Calculated properties

| compound | symmetry | system | functional | remark | result |
|---|---|---|---|---|---|
| amorphous SiO2 (densified) | - | one CO molecule, at rest in the lowest-energy site of one cell, centered 2.85 Å from the nearest atom of the pristine glass, shortest contact C–O 2.77 Å | r2SCAN+rVV10 | the glass is a bond-switching model | highest harmonic eigenfrequency of the guest with the glass immobilised 2160 cm^-1; 2nd highest guest harmonic frequency in the frozen-host approximation 230 cm^-1; 3rd highest harmonic frequency from the guest-only partial Hessian 130 cm^-1; 4th highest harmonic vibrational wavenumber of the guest in the rigid glass 120 cm^-1; 5th highest harmonic vibrational wavenumber of the guest in the rigid glass 100 cm^-1; 6th highest harmonic vibrational wavenumber of the guest in the rigid glass 70 cm^-1 |
| ferroelectric Pca2_1 HfO2(001) film sandwiched between W(110) electrodes under short-circuit conditions | - | monodomain film of 8 cation layers, body-centered cubic tungsten strained to match it, abrupt interfaces, cubic fluorite as the nonpolar reference | r2SCAN+rVV10 | not checked against measurements | out-of-plane electric field in the film (negative when opposite to the polarization) 1.6 MV/cm |
| NiSi2 | - | B step edge (close-packed, triangular microfacet) on the (111) face, fluorite structure, unreconstructed, terrace ending in a whole Si-Ni-Si layer, one layer high, from the vicinal (221) surface with terraces 11.0 Å wide, third lowest-energy edge termination in PBEsol at midway chemical potentials, whose least coordinated atom is Si with 4 neighbours, with 1 more Si atom per period than the crystal and its terraces would have, for the Si atom with 4 neighbours within 2.80 Å | PBEsol | - | z − z_bulk (z along the outward normal of the vicinal surface) -0.04 angstrom; average bond length change relative to bulk -4.9 % |
| gas-phase dissociation Si(nPr)Cl2 → Si(nPr)Cl + Cl | - | - | B2GP-PLYP-D3(BJ)//ωB97X-D3(BJ) | not checked against measurements | bond dissociation energy at 0 K 3.41 eV |
| slab model of the monoclinic HfO2 (111) surface (P21/c, free-standing, 5 cation layers) | - | O → 2 Cl substitution, 1 per 49 Å² on each side | PBEsol on r2SCAN+rVV10 geometries | not checked against measurements | γ_surf (mean of both faces, relative to the crystal and free HCl and H2O at 0 K) 0.9 J/m^2; energy with respect to the bulk monoclinic (P21/c) phase and isolated HCl and H2O molecules at 0 K 279.8 meV per cation; reaction energy relative to the bare film per O replaced by 2 Cl, consuming HCl and releasing H2O (negative if favorable) -1.452 eV; abs. face-to-face vacuum-level offset 0.00 eV |
| 4H-SiC | P63mc, no. 186 | vacant Si site, quasi-cubic (k) Si site, total magnetic moment 3 μB for q = -1 and 2 μB for q = -2, metastable configuration for q = -1 | r2SCAN | the carrier changes its orbital on the way; from an extrapolated curve; such barriers missed their lab check, and real ones can be far lower | electron capture barrier Eb (classical, CCD, initial charge state q = -1) 0.08 eV |
| amorphous mixed oxide of indium, gallium and zinc in the atomic proportions 1:1:4 | - | O atom (neighbours Ga at 1.90 Å (which has 4 O), Zn at 1.94 Å (4 O), Zn at 1.98 Å (3 O), Zn at 2.05 Å (3 O); 3.17 Å from the defect) at an O vacancy (charge 0; the missing O was bonded to 4 Zn; nearest metals Zn at 1.5 Å, Zn at 1.8 Å, Zn at 1.9 Å, Zn at 3.2 Å and Zn at 3.3 Å) | HSE06 on r2SCAN geometries | such values missed their lab check; a learned potential made the glass; the sign means little, as η is near 1 | electric quadrupole coupling constant C_Q of the O-17 nucleus -2.21 MHz; quadrupolar asymmetry parameter ηQ 0.82 |
| supported Mo_5 cluster on Ru(0001) with a quarter-monolayer (2×2) adlayer of hcp-site O | - | most stable configuration found, no reaction with the surface | PBEsol | the same calculation in r2SCAN+rVV10 missed its lab check; a larger cell may hold a lower, longer shape; rests on an intact structure that is metastable against reacting with the surface | energy released per atom when isolated adatoms aggregate into the cluster (positive if exothermic) 0.89 eV; dissociation energy for loss of one atom as an isolated adatom 1.28 eV; excess energy per atom relative to the bulk metal 1.45 eV; cohesive energy per atom of the adsorbed cluster, including its bonding to the surface, vs. free atoms (positive = bound) 5.67 eV; ΔE of fission into supported clusters of size 3 and 2 1.29 eV |
| SiGe (F-43m) with N on 3.12% of the Ge sites (7.3×10²⁰ cm⁻³) | - | ordered alloy, periodic array of neutral dopants, at the undoped r2SCAN lattice, site symmetry 3m, no spin-orbit coupling | TASK on r2SCAN geometries | not checked against measurements; one dopant per cell can't show mixed charge states | no. of free carriers per dopant (host conduction or valence band) 0.00 |
| gas-phase reaction e + SO2Br → SOBr + O⁺ + 2e | - | - | ωB97M-V//ωB97X-D3(BJ) | not checked against measurements | minimum energy thermochemically required for the reaction at 0 K 17.48 eV |
| antipolar Pbca phase of ZrO2 with 6.25% Si substitution on the cation sublattice | - | epitaxially strained to the (001) plane of the polar phase at -3% biaxial strain, in its own lowest-energy orientation, single Zr30Si2O64 SQS | r2SCAN+rVV10 | - | volume per cation site 33.05 Å^3; σ∥ (mean in-plane stress, tensile positive) -1.8 GPa |
| elementary step Mo(NH2)(CO)2* → Mo(NH)(CO)2* + H* on β-Mo2N(001) (Mo/N termination) | - | - | harmonic transition-state theory on optB88-vdW//rev-vdW-DF2 | the same calculation in rev-vdW-DF2 missed its lab check on barriers; the surface itself rearranges | decadic logarithm of the forward rate coefficient in s⁻¹ at 200 °C -6.2; decadic logarithm of the forward rate coefficient in s⁻¹ at 300 °C -2.8; decadic logarithm of the forward rate coefficient in s⁻¹ at 400 °C -0.5 |
| an O vacancy with added 2 H near the interface of Si4O5N2 on Si(001) | - | 0.3 Å into the amorphous Si4O5N2 from interface 1 | r2SCAN | one site in one model; shallow levels aren't counted | charge state stable for all Fermi levels in the Si band gap 0.00 e |
| sinoite (Si2N2O) | - | oxygen divacancy, charge +1, spin 1/2, about Cs symmetry, nucleus: Si with 1 O at 1.63 Å and 3 N at 1.71 to 1.76 Å, 2.94 Å from the atom with the most spin, mean of 2 alike | r2SCAN on HSE06 geometries | this charge is never the stable one; the isotropic part lacks core polarization | isotropic ²⁹Si hyperfine parameter A_iso -4.89 MHz; silicon-29 dipolar hyperfine coupling constant (A∥ − A_iso)/2 -0.63 MHz |
| amorphous Ta2O5 with 4.7 OH per nm² | - | reaction MoCl5 → MoCl4* + Cl* at a full inhibitor layer of aniline (bound by aniline + OH* → C6H6N* + H2O; 3.9 per nm²), 1.27 nm² cell, gas at 10 Pa | transition-state theory on HSE06-D3(BJ)//r2SCAN+rVV10 | not checked against measurements; from a constrained structure, not a true saddle; its electronic state is in doubt; one patch of a glass that a learned potential made; other bonds change too; the adsorbed precursor is ionized, so this holds only at about one per cell; the constraint may raise the top; the product can fall back, so it assumes a further step that takes 1 s; the slab has a lower form; with estimated vibrations | log10 of the net rate per site in s⁻¹ at 250 °C, for this reaction in the absence of competing ones -15.3; log10 of the net rate per site in s⁻¹ at 400 °C, for this reaction in the absence of competing ones -14.9; log10 of the net rate per site in s⁻¹ at 550 °C, for this reaction in the absence of competing ones -14.5 |
| wurtzite GaN | - | O at the N position adjacent to Al at the Ga position, charge +1, atom: N with 1 Al at 1.87 Å and 3 Ga at 1.96 to 1.97 Å, 1.9 Å from the defect | r2SCAN ΔSCF | such values missed their lab check | N 1s core-level shift relative to the perfect crystal 0.34 eV; N 1s BE shift due to initial-state effects, relative to the perfect lattice 0.21 eV; ΔEB(N 1s) due to final-state effects (vs. the pristine host) 0.13 eV |
| Si(100)-(2×1):H with one H per dimer atom | - | reaction Si-H* + Ru(EtCp)2 → Si-Ru(EtCp)* + EtCpH (Ru(EtCp)2 = bis(ethylcyclopentadienyl)ruthenium) at a full inhibitor layer of butylphosphonic acid (bound by BuPO3H2 + H* → PC4H10O3* + H2; 5.1 per nm²), less one molecule per cell,, supercell area of 1.18 nm² | HSE06-D3(BJ)//r2SCAN+rVV10 | not checked against measurements; a structure isn't fully relaxed; a surface atom is drawn up, over an unknown barrier; from a constrained structure, not a true saddle; its electronic state is in doubt; other bonds change too | transition-state energy relative to the separated reactants 6.47 eV; activation energy Ea referenced to the adsorbed state 7.22 eV |
| Y,Ga-codoped m-ZrO2 (P21/c), 3.12% Y and 3.12% Ga per cation site, compensating V_O on 1.56% of O sites | - | 0 GPa, Zr30YGaO63 quasirandom supercell, single configuration | r2SCAN+rVV10 | not checked against measurements | ΔE vs. Pca2_1 -27.9 meV per formula unit |
| O on the N site at the (11-21) twin boundary in WC-type TaN | - | optimal segregation site, A = 0.66 nm² per solute atom | r2SCAN | - | d_min(O-Ta) at the O solute 2.15 angstrom; d_min(O-N) at the O solute 2.79 angstrom; net atomic charge of the O solute (Bader) -1.33 e; Voronoi cell volume of the O solute 11.8 Å^3 |
| amorphous In-Ga oxide (In:Ga = 1:1) | - | In atom (bonded to 5 O and 1 H; to 6 O without the defect; 2.37 Å from the defect) at an O vacancy holding one H (charge +1; as H on metal; the missing O was bonded to 4 In; nearest metals In at 2.2 Å, In at 2.3 Å, In at 2.4 Å, In at 2.5 Å and In at 3.7 Å) | r2SCAN | not checked against measurements; a learned potential made the glass; without the cell's charged background, about 0.2 eV higher per unit of positive charge; with the core hole its sign may differ | initial-state indium 1s core-electron binding energy minus its mean value in the film without defects -0.18 eV; initial-state In 1s core-level binding energy shift relative to the same atom in the defect-free structure 0.01 eV |
| Heusler InAg2Sc | - | cell and coordinates from the r²SCAN meta-GGA | LAK + Boltzmann transport with a constant mean free path | the same calculation in r2SCAN missed its lab check; the mean Hall coefficient's sign depends on the scattering that is assumed | ordinary RH (295 K, B → 0) 0.177 ×10⁻¹⁰ m³/C |
| amorphous Si3N4 slab terminated by NH2 (4.3 nm⁻²) and NH (4.3 nm⁻²) | - | C atom (in C2H4O; bonded to H, O and C, and to N of the surface) of reacted MeCHO (inserted into a surface Si-N bond), surface concentration Γ = 0.86 nm⁻² | PBEsol ΔSCF on r2SCAN+rVV10 geometries | not checked against measurements; one small patch, and a learned potential made the glass; the surface is metastable, as it has a lower form; other products may be lower | core-level C 1s binding-energy shift (relative to C bonded to H, O and C in gaseous MeCHO) -2.97 eV |
| Si-terminated MnP-type IrSi(100) with a flat, clean surface | - | cut with its top layer 0.76 Å above the next (Si) layer, primitive surface cell | PBEsol + spin-orbit coupling + Boltzmann transport | the same calculation in r2SCAN missed its lab check on pure metals | diffuse scattering fraction 1 - p (0 for specular scattering) 0.577; current-direction-averaged slope of film resistivity versus inverse thickness per surface, thick-film limit 12.27 μΩ cm nm; resistivity size-effect coefficient per surface, Δρ × t, thick-film limit, transport along [010] 1.51 μΩ cm nm; resistivity size-effect coefficient per surface, Δρ × t, thick-film limit, transport along [001] 23.06 μΩ cm nm; drift-momentum loss fraction 1 − p on electron scattering, as calculated before relaxation (specular = 0) 0.622; (ρ − ρ_bulk)·d per surface of a thick film in the fully diffuse limit 21.27 μΩ cm nm |
| clean (110) surface of tungsten | - | one impact of a neutral 25 eV Ar atom, incident along the normal, on a line that passes 0.87 Å from W at the top and 0.84 Å from W 2.1 Å below the top, slab at 0 K, at the moment of the greatest force on the projectile | r2SCAN+rVV10 on r2SCAN geometries | not checked against measurements; one trajectory, not a mean | potential energy with respect to the substrate at rest and the projectile at infinite separation 16.35 eV |